DFT results

Calculations on NiSi2P3 (No. 9) with AM05 yield an energy of formation of -0.26 eV per atom. With r2SCAN, we obtain for Al7PAs6 (No. 160) (+2% biaxial strain in (0001), no Poisson relaxation) a mean distance to the nearest neighbour of 2.460 Å, a shortest distance from Al to its first shell of neighbours of 2.386 Å and a longest distance from Al to its first shell of neighbours of 2.488 Å.